First-principles data

crystal	case	method	remark	ΔBE (O 1s, same atom, with defect minus without) [eV]
Si₄O₅N₂/Si(001)	O atom (bonded to 2 Si at 1.65 to 1.67 Å with an angle of 170°; 1.4 Å from the defect's centre; 2.5 Å into the amorphous Si4O5N2 from the interface) at an O vacancy with added F (charge 0; spin moment 1 μB; 2.1 Å into the amorphous Si4O5N2 from the interface) in a stack	PBEsol ΔSCF on HSE06 geometries	atoms' shifts narrowly missed their lab check; one small model of the interface; the mean of any spin-split line	0.11